DFT results

At the DFT-r2SCAN level, tetragonal Li2CoAs in P4/nmm shows a net spin moment of 0.00 μB per atom.